Simulation summary

antipolar orthorhombic (Pbca) Hf0.5Zr0.5O2 doped with 3.12 cat.% Ce, σ = 0, single SQS configuration, Zr16Hf15CeO64 by HSE06 on r2SCAN+rVV10 geometries (remark: not checked against measurements) → calculated band gap (counting any defect levels) 4.2 eV
hydroxylated (101) surface of α-cristobalite SiO2, 4.9 OH nm⁻², all single silanols, reaction O-SiH(NMe2)2* + N2O → O-Si(NMe2)2(OH)* + N2 (oxidant's insertion; following O-H* + SiH(NMe2)3 → O-SiH(NMe2)2* + HNMe2; the grafted Si is bonded to one O of the surface), 1.63 nm² supercell by rev-vdW-DF2//r2SCAN+rVV10 (remark: not checked against measurements) → adsorption energy before reaction (negative if bound) -0.28 eV, reaction energy (from the separated reactants to the separated products) -3.65 eV, reaction energy (from the separated reactants to the separated products, at the best site found) -3.87 eV, reaction energy (from the separated reactants to the adsorbed products, before desorption) -3.79 eV, desorption energy of the gaseous product 0.14 eV
wurtzite AlN with Gd on 16.7% of the cation sites, (0001) film at +1% biaxial strain, one quasi-random Al40Gd8N48 cell by r2SCAN+rVV10 (remark: not checked against measurements) → longitudinal sound speed along c at open circuit 8.41 km/s
two-atom system of uncharged N and Y in free space, lowest-energy state found, classical scattering from the repulsive branch, as a function of c.m. collision energy by scalar-relativistic CCSD(T) (remark: not checked against measurements) → momentum-transfer cross section (at 100 eV) 2.54 Å², momentum-transfer cross section (at 300 eV) 1.54 Å², momentum-transfer cross section (at 1000 eV) 0.724 Å², momentum-transfer cross section (at 3000 eV) 0.318 Å²
MoO2Cl(ads) → MoO2(ads) + Cl(ads) on Si-terminated Mo5Si3(110) by RPBE//rev-vdW-DF2 (remark: this method puts whole depositions too far uphill) → reaction energy (each species adsorbed separately) -0.30 eV
ferroelectric orthorhombic zirconium oxide, Na incorporated on the Zr sublattice (NaZr) by r2SCAN with HSE06 band edges → zero phonon line (electron capture at charge -1) 3.96 eV, relaxation energy (electron capture at charge -1) 3.73 eV, mean phonon energy (electron capture at charge -1) 48 meV, lower bound on the Huang Rhys factor (electron capture at charge -1) 78.2, classical barrier to nonradiative capture (electron capture at charge -1) 0.00 eV
Hf(NEtMe)4 adsorbed on Si0.5Ge0.5(100)-(2×1), with one H on each dimer atom, associative (non-dissociative) adsorption at 0.41 nm⁻² by RPBE-D3//r2SCAN+rVV10 (remark: not checked against measurements; one random arrangement of the alloy) → adsorption energy (negative if bound) -0.69 eV
a-InGaZnO4 with an OH site density of 6.9 sites/nm², tetrakis(dimethylamido)hafnium adsorbed, in-plane cell area 1.16 nm², pressure of the gas 10 Pa by transition-state theory on rev-vdW-DF2//r2SCAN+rVV10 (remark: not checked against measurements; a lower, reacted state exists; one patch of a glass that a learned potential made; the slab has a lower form) → log10 of the equilibrium fractional coverage by the intact molecule, ignoring reactions (250 °C) 0.0
zinc-blende InP (space group F-43m), Ga on In's site, neutral by HSE06 → on-site force constant of Ga (in any direction) 8.8 eV/Å²
clean Co(0001), surface Co atom (bonded to 9 Co, and to 2 F of the adsorbate; 0.1 Å above the adsorbate-free surface's top heavy atom) beside reacted XeF2 (split into Xe (with no bond to the surface) and 2 × F (on Co)), surface coverage 1.19 nm⁻² by RPBE ΔSCF on r2SCAN+rVV10 geometries (remark: its lab check passed, but had no case like this; other products may be lower; about the mean of a spin-split line) → core-level Co 2p3/2 binding-energy shift (relative to the substrate's own line) -0.20 eV
surface decomposition of SiHCl3* to SiCl3* + H* on the Si termination of tetragonal-phase WSi2(112) by rev-vdW-DF2 → Si-H distance in the transition state (breaking bond) 1.60 Å, magnitude of the transition state's imaginary frequency (rigid slab) 100 cm-1, net Bader charge on the adsorbate in the transition state -0.36 e, zero-point correction to the forward barrier -0.07 eV
the aqueous cleavage of the Si-O bond of Si(OH)3-OSi(OH)F2 (a cluster model of SiO2) by F⁻, 3 further explicit waters, etchant at 1 mol/L, associative path by B3LYP-D4/C-PCM (remark: this method missed its lab check) → Gibbs energy rise at 25 °C (between the two points that set ωB97M-V's barrier) 49.9 kJ/mol
β-Si3N4 (space group P63/m), P on Si's site next to interstitial H, charge -2 by r²SCAN → Bader charge of Si (mean over 2 atoms 3.0 Å from the defect's centre) 3.08 e, Bader charge of Si (one atom 3.1 Å from the defect's centre) 3.07 e, Bader charge of Si (one atom 3.2 Å from the defect's centre) 3.09 e, Bader charge of N (mean over 2 atoms 3.3 Å from the defect's centre) -2.31 e, Bader charge of Si (one atom 3.4 Å from the defect's centre) 3.09 e, Bader charge of N (one atom 3.4 Å from the defect's centre) -2.31 e
clean W(110), reaction HfCp(NMe2)3 → C11H22HfN3* + H* (by C-H scission; HfCp(NMe2)3 = (cyclopentadienyl)tris(dimethylamido)hafnium) at a full inhibitor layer of hexafluoroacetylacetone (enol) (bound by Hhfac → C5HO2F6* + ½ H2; 2.0 per nm²), in-plane cell area 1.48 nm², pressure of the gas 10 Pa by transition-state theory on r2SCAN+rVV10 (remark: not checked against measurements; a product has no bond to the surface, and might desorb; with estimated vibrations) → log10 of the reverse rate constant in s⁻¹ (250 °C) 3.4
(501)[010] symmetric tilt grain boundary in θ-CuAl2 by r²SCAN (remark: not checked against measurements) → work of separation 2.44 J/m²
Mo(CO)4 adsorbed on the (110) facet of Mo3Si with Si as the terminating layer by r2SCAN+rVV10//rev-vdW-DF2 (remark: the same calculation in rev-vdW-DF2 missed its lab check; some starts fell apart, so it may be short-lived) → formation energy (against Mo(s), CH4(g), H2O(g) and H2(g)) 6.85 eV
ionizing collision of an electron with a free AlCl2(OCH2CF3) molecule producing AlCl(OCH2CF3) + Cl⁺ + 2e by B2GP-PLYP-D3(BJ)//ωB97X-D3(BJ) (remark: not checked against measurements) → thermochemical threshold energy at 0 K 17.91 eV
nonpolar orthorhombic Pbcn HfO2 co-doped with 12.5% Y on the cation sublattice and 6.25% F on the anion sublattice, σ = 0, single SQS configuration, Hf28Y4O60F4 by r2SCAN+rVV10 → effective coordination number of Y 6.2, mean bond length of Y 2.247 Å, effective coordination number of Hf 5.8, mean bond length of Hf 2.082 Å, effective coordination number of O 2.9, mean bond length of O 2.089 Å
bare (010) face of beta-Ga2O3, S atom (in C2H5S; bonded to C, and to 2 Ga of the surface) of reacted EtSH (split into C2H5S (on Ga) and H (on O)), surface coverage 0.73 nm⁻² by r2SCAN on r2SCAN+rVV10 geometries (remark: the surface is metastable, as it has a lower form; other products may be lower) → Bader charge of S (ground state) -0.49 e, Bader charge of S (with the core hole, counting its charge) -0.31 e, adsorbate's gain of Bader electrons with the core hole (which overstates the charge transfer) 0.44
dissociation of adsorbed SiI2OC(CH3)(CHC(CH3)(O)) into adsorbed acetylacetonate (acac) and adsorbed SiI2 on the Co/Si-terminated (100) surface of CoSi, acac: acetylacetonate by harmonic transition-state theory on RPBE//rev-vdW-DF2 (remark: an adsorbate has partly split; the barrier may be too low, as DFT didn't follow the whole path) → log10 of the forward rate constant in s⁻¹ (200 °C) 6.1, log10 of the forward rate constant in s⁻¹ (300 °C) 7.2, log10 of the forward rate constant in s⁻¹ (400 °C) 7.9
the gas-phase dissociative ionization e⁻ + InMeEt → InEt⁺ + CH3 + 2 e⁻ by r2SCAN-D4//ωB97X-D3(BJ) (remark: not checked against measurements) → thermochemical threshold energy at 0 K 7.92 eV
amorphous In-Zn oxide (In:Zn = 1:1), O atom (bonded to 3 In and 1 Zn; 3.60 Å from the defect) at an O vacancy holding one H (charge -1; as H on metal; the missing O was bonded to 4 In; nearest metals In at 1.9 Å, In at 2.1 Å, In at 2.3 Å, In at 2.6 Å and Zn at 3.1 Å) by r²SCAN (remark: such values missed their lab check; a learned potential made the glass; it may ionize in a larger cell; metals trap two of the electrons, and in HSE06 such forms are almost never as stable as charge +1) → quadrupole coupling C_Q of ¹⁷O 2.45 MHz, field-gradient asymmetry η 0.49
reaction Ti(CH3NCH2)(N(CH3)2)Cl2* → Ti(N(CH3)2)Cl2* + CH3NCH2* on Si/Ti-terminated C54-TiSi2(131) (axes a < b < c) by optB88-vdW//rev-vdW-DF2 (remark: this method puts whole depositions too far uphill) → reaction energy (each species adsorbed separately) -0.75 eV
clean Ru(0001), reaction [C2H2N3]H* + Ru(EtCp)2 → [C2H2N3]Ru(EtCp)* + EtCpH (Ru(EtCp)2 = bis(ethylcyclopentadienyl)ruthenium) at a full inhibitor layer of 1,2,4-triazole (bound by triazole → C2H3N3*; 3.8 per nm²), less one molecule per cell,, surface cell area 1.57 nm² by rev-vdW-DF2//r2SCAN+rVV10 (remark: not checked against measurements) → reaction energy (from the separated reactants to the adsorbed products) 0.19 eV